## a-SiO2 surface with OH coverage of 4.1 nm⁻², etch step (*O)2SiF2 + CF4(g) → (*O)SiF3 + *OCF3 (CF4 breaking the Si-O back bond; once the site has reacted with 1 HF), at the Si that starts bonded to F at 1.57, F at 1.58, O at 1.60 and O at 1.61 Å, whose 1.61 Å bond breaks, 1.45 nm² cell
r2SCAN+rVV10 results
remark: one patch of a glass that a learned potential made; one site of one small amorphous model; the surface is metastable, as it has a lower form
ZPE correction to Ea (adsorbed state → TS): -0.01 eV
change in zero-point energy from the separated reactants to the transition state: 0.01 eV
zero-point energy term in the adsorption energy of the pre-reaction complex: 0.02 eV
zero-point energy correction to the reaction energy relative to the separated reactants: 0.01 eV

## otherwise H-covered Si(001)-2×1 with rebonded SB steps, reaction SiH4(g) → SiH3* + H* (dissociative adsorption) at two neighbouring rebonded atoms at a step's foot (bare Si and bare Si), 4.73 nm² cell
r2SCAN+rVV10 results
zero-point vibrational energy (ZPVE) correction to the barrier height, measured from the adsorbed state: -0.05 eV
ZPE correction to the apparent activation barrier, measured from the separated reactants: -0.03 eV
ZPE shift of the initial-state adsorption energy (before reaction): 0.02 eV
ZPE correction to the reaction energy, separated reactants → product: 0.05 eV

## Mo(110) whose terrace holds 3.6 Cl atoms per nm², etch step *MoCl2 + *Cl → MoCl3(g) (the Mo is an adatom, and takes Cl from the terrace), 1.12 nm² cell
r2SCAN+rVV10 results
remark: other bonds change too
ΔZPE‡: -0.03 eV

## bare TiO2 anatase (101), etch step (*F)(*O)TiF3 → the surface without it + TiF4(g) (TiF4 leaving; once the site has reacted with 4 HF), 1.16 nm² cell
r2SCAN+rVV10 results
remark: the saddle covers only part of the step
zero-point correction to the activation barrier (from an intermediate): -0.01 eV

## bixbyite-structured In2O3 (111) surface without adsorbates, etch step CHF3(g) → CHF2 (on 1 O) + F (on 2 In) (CHF3 breaking its C-F bond), 1.78 nm² cell
r2SCAN+rVV10 results
ZPE correction to Ea (adsorbed state → TS): -0.10 eV
change in zero-point energy from the separated reactants to the transition state: -0.08 eV
zero-point energy term in the adsorption energy of the pre-reaction complex: 0.02 eV
zero-point energy correction to the reaction energy relative to the separated reactants: 0.02 eV

## clean Si(001)-2×1, reaction PH3(g) → PH2* + H* (dissociative adsorption; PH2 goes to the Si atom and H to the As atom) at the two atoms of one dimer (bare Si and bare As), 2.36 nm² cell
r2SCAN+rVV10 results
remark: the adsorbed state is at another site
zero-point vibrational energy (ZPVE) correction to the barrier height, measured from the adsorbed state: -0.10 eV
ZPE shift of the initial-state adsorption energy (before reaction): 0.09 eV

## Cl-covered Si(001)-2×1, reaction GeCl2(g) + Cl* → GeCl3* (insertion in a surface bond) at a surface Ge atom next to Ge, 2.36 nm² cell
r2SCAN+rVV10 results
zero-point vibrational energy (ZPVE) correction to the barrier height, measured from the adsorbed state: 0.00 eV
ZPE correction to the apparent activation barrier, measured from the separated reactants: 0.02 eV
ZPE shift of the initial-state adsorption energy (before reaction): 0.01 eV
ZPE correction to the reaction energy, separated reactants → product: 0.05 eV

## InP(100)-(2×2), ending in P dimers with one H each, etch step *PH + HI(g) → I (on 1 P) + *PH-H (HI splitting its H-I bond), 1.39 nm² cell
r2SCAN+rVV10 results
ΔZPE of activation from the adsorbed state: 0.04 eV
zero-point vibrational energy correction to the TS energy, with separated reactants as the zero of energy: 0.06 eV
zero-point energy change upon adsorption prior to reaction: 0.01 eV
ZPE correction to the reaction energy (separated reactants → product): 0.09 eV